DFT results

Ni4Zn3Al (I4/mmm) (at 5 GPa) was studied in r2SCAN (remark: without LO-TO splitting), where its top zone-centre optical mode equals 352 1/cm. CrO2Sn (P63/mmc) was studied in PBEsol (remark: without LO-TO splitting), where its top zone-centre optical mode equals 551 1/cm. Within r2SCAN, BaSrCaFeO5 (Imm2) (at 2 GPa) (remark: doubtful; without LO-TO splitting) is found to have a top zone-centre optical mode of 570 1/cm. Within PBEsol, cesium hexafluorotitanate(IV) (Cs2TiF6) (P-3m1) (at the lattice parameters of Cs2HfF6) (remark: doubtful: two programs disagree under PBEsol; without LO-TO splitting) is found to have a top zone-centre optical mode of 570 1/cm. Within r2SCAN, AlBO4Zn (I-4) (under an applied pressure of 4 GPa) (remark: without LO-TO splitting) is found to have a top zone-centre optical mode of 957 1/cm. Within PBEsol, Ga5PN3Sb (R3m) (remark: without LO-TO splitting) is found to have a top zone-centre optical mode of 686 1/cm. Within HSEsol, Co2ZnGe2 (P-3m1) (remark: without LO-TO splitting) is found to have a top zone-centre optical mode of 313 1/cm. Within CHGNet 0.3.0 (machine-learned potential), As4Cd3HgSb4 (R3m) (+1.5% (0001) biaxial strain) (remark: doubtful: it relaxed to a cell whose proportions differ from the given one's by over 8%; without LO-TO splitting) is found to have a top zone-centre optical mode of 146 1/cm. Within r2SCAN, As3Ga4In2P3 (P3m1) (remark: without LO-TO splitting) is found to have a top zone-centre optical mode of 372 1/cm. chalcopyrite zinc silicon nitride (under an applied pressure of 4.5 GPa) was studied in PBEsol (remark: without LO-TO splitting), where its top zone-centre optical mode equals 906 1/cm. Within PET-OMat-S (machine-learned potential), Ba2HfS2Se2 (I4/mmm) (+2.4% equibiaxial strain in (001), other strain components zero) (remark: without LO-TO splitting) is found to have a top zone-centre optical mode of 274 1/cm. RuAl2 (Fddd) (+0.75% uniaxial strain along [010]) was studied in MACE-MPA-0 (machine-learned potential) (remark: without LO-TO splitting), where its top zone-centre optical mode equals 376 1/cm. Within r2SCAN+D3(BJ), HfS3TeZr (P3m1) (+1.5% equibiaxial strain in (0001), other strain components zero) (remark: without LO-TO splitting) is found to have a top zone-centre optical mode of 321 1/cm. Within BEEF-vdW, CdP4STl4 (R3m) (remark: without LO-TO splitting) is found to have a top zone-centre optical mode of 285 1/cm. Within HSE06, Sn2PbSi5 (P-42m) (-0.75% uniaxial strain along [001]) (remark: without LO-TO splitting) is found to have a top zone-centre optical mode of 437 1/cm. CdPb3S6Sn2 (Pm) was studied in SevenNet-0 (machine-learned potential) (remark: without LO-TO splitting), where its top zone-centre optical mode equals 226 1/cm. Within SevenNet-0 (machine-learned potential), CoGa3Ni2 (P4/mmm) (under an applied pressure of 2 GPa) (remark: without LO-TO splitting) is found to have a top zone-centre optical mode of 227 1/cm. Li2BaSnO4 (I-42m) was studied in HSE06 (remark: without LO-TO splitting), where its top zone-centre optical mode equals 655 1/cm. Within SevenNet-l3i5+D3(BJ) (machine-learned potential), Al2CNOSc (R-3m) (+3% [11-20] uniaxial strain, lateral dimensions fixed) (remark: without LO-TO splitting) is found to have a top zone-centre optical mode of 717 1/cm. MgLa2SiO6 (I4/m) (+1.2% biaxial strain in the (001) plane) was studied in PBEsol (remark: without LO-TO splitting), where its top zone-centre optical mode equals 749 1/cm. GaN6Sc5 (P2/m) was studied in MACE-MPA-0 (machine-learned potential) (remark: without LO-TO splitting), where its top zone-centre optical mode equals 640 1/cm. Within HSE06, Nb2Ge (P-62m) (remark: without LO-TO splitting) is found to have a top zone-centre optical mode of 299 1/cm. Al2CuPd (P4/mmm) was studied in PBEsol (remark: without LO-TO splitting), where its top zone-centre optical mode equals 314 1/cm. Within PBEsol, NPV2 (P63/mmc) (remark: without LO-TO splitting) is found to have a top zone-centre optical mode of 594 1/cm.